Calculated properties

crystal, symmetry, functional, net moment [μB per atom]
HgCrO(PO4), No. 15, r2SCAN+U, 0.00